{"compound": "monoclinic zirconium titanium oxide ZrTi3O8", "space_group": "Pm", "method": "GW (G0W0@PBE)", "theoretical band-gap energy [eV]": 5.12}
{"compound": "rhombohedral AlBN2 (11-20) surface", "space_group": "R3m", "system": "film thickness 4.3 Å", "method": "PET-OMat-S (machine-learned potential)", "surface energy [J/m^2]": 1.58}